crystal  space group  case  observed  functional  remark  result
ordered Zr0.5Ti0.5N  No. 65  neutral Zr vacancy defect (Vac_{Zr}) (site 1 of 2), 32-atom supercell, elemental reference states  -  r2SCAN meta-GGA  doubtful  formation enthalpy 2.7 eV
(11-20) CSi3 surface  No. 156  film 3.4 angstroms in thickness  -  GGA-PBE  -  EA 4.4 eV
BiSbSeTe2  No. 160  two-dimensional crystal, 1-layer  -  PET-MAD-S 1.6+D3(BJ) (machine-learned potential)  -  ΔHf -0.2 eV atom⁻¹
Sb2SSeTe  R3m  neutral S interstitial, 35-atom cell, from the pure elements  -  PET-OMat-S+D3(BJ) (machine-learned potential)  -  formation enthalpy 0.9 eV
La-Y-Al compound LaYAl6  No. 187  neutral interstitial Al (Al_{i}), 48-atom supercell, elemental reference states  -  SCAN  doubtful: it includes the strain energy of another functional's geometry  formation enthalpy 2.2 eV
(100) ordered Sn0.5Si0.5O2 surface  No. 113  film 6.8 angstroms in thickness  -  PBEsol+D3(BJ)  -  EA 5.8 eV
(100) ordered Hf0.5Zr0.5As2 surface  No. 31  film 7.3 angstroms in thickness  -  DFT-LDA  -  surface energy σ 1.6 J/m²
(001) GeO2 surface  No. 141  film 4.6 angstroms in thickness  GeO2 (rutile, P42/mnm): work function 5.5 eV  RPBE  -  work function 6.4 eV
(010) ordered Ga0.5Al0.5Sb surface  No. 8  film 11.2 angstroms in thickness  -  WC  doubtful: it includes the strain energy of another functional's geometry  surface energy σ 0.5 J/m²
scandium tantalum carbide (ScTaC2)  No. 166  neutral N interstitial defect (N_{i}), 28 atoms per supercell  -  GGA-PBEsol  -  largest host-atom relaxation distance 0.185 Å
ordered In0.5Ga0.5O  -  Cd substituting for In (Cd_{In}) in a sheet, 25% Cd doping  -  GGA-PBEsol  doubtful  work function 4.2 eV
Cr-Ga compound Cr3Ga  No. 223  Mn substituting for Cr (Mn_{Cr}), 1 in every 24 substituted  -  GGA-PBEsol  doubtful  substitution energy E_sub -0.1 eV
lanthanum platinum gold silicide (La2Pt3AuSi4)  No. 5  Ge substituting for Si (Ge_{Si}) (site 1 of 2), 1 in every 12 substituted  -  r2SCAN+D3(BJ)  -  DOS near EF (about ±0.4 eV) 0.376 states/eV per atom
Y-Hf-Fe compound YHfFe4  No. 216  neutral Fe vacancy defect (Vac_{Fe}), 24 atoms per supercell  -  GGA-PBEsol  -  mean outward displacement of first-shell atoms from the defect site 0.045 Å; largest host-atom relaxation distance 0.133 Å
tin lead sulfide (Sn3PbS4)  No. 221  -  -  PET-OMat-S (machine-learned potential)  -  bulk modulus B 55 GPa
hafnium zirconium tin oxide (Hf2ZrSnO8)  No. 71  -  -  GGA-PBEsol  -  average volume per atom 12 Å3/atom
PbCdSSe  R3m  (11-20) surface, 8.0 Å film  -  GGA-PBEsol  -  surface energy σ 0.3 J/m²
Co-Al compound CoAl2  No. 164  (11-20) face, film 5.5 angstroms in thickness  -  CHGNet 0.3.0 (machine-learned potential)  -  surface energy σ 1.4 J/m²
HgZn4S5  R3m  -  -  GGA-PBEsol  -  ΔHf -0.7 eV atom⁻¹
In-Bi compound In2Bi  No. 187  (11-20) face, film 10.9 angstroms in thickness  -  DFT-LDA  -  calculated band-gap energy 0.0 eV
(001) B20 RuGe surface  No. 198  film 4.8 angstroms in thickness  -  WC  -  work function 4.8 eV
Ti2C  I41/amd  P substituting for C, 1 in 8  -  RPBE  -  DOS near EF (about ±0.4 eV) 0.595 states/eV per atom
TiSi2  -  (001) film, about 7 Å thick, with Al for the outermost Si  -  r2SCAN meta-GGA  -  DOS near EF (about ±0.2 eV) 0.759 states/eV per atom
In3GaSe4  Cm  sheet, 1 layer  -  revPBE+D3(BJ)  doubtful  ionization potential (IP) 6.0 eV